Calculated properties

| Compound | Symmetry | System | Theory | Relaxation volume difference ΔΩ_rel (pair minus sum of isolated defects) [Å³] | Maximum host-atom displacement [angstrom] | Bader charge on Ti [e] | Nearest Ti–Ru separation [angstrom] | off-center displacement of Ti [angstrom] | Bader charge on N [e] |
|---|---|---|---|---|---|---|---|---|---|
| cubic RuAl | Pm-3m | Ti-N pair (Ti on Al's site and interstitial N), CsCl-type structure, 108-site supercell, separation 1.88 Å, 4 shared host neighbours, N with 1 Al and 4 Ru neighbours | r2SCAN | 0.5 | 0.40 | 1.49 | 2.49 | 0.32 | -1.49 |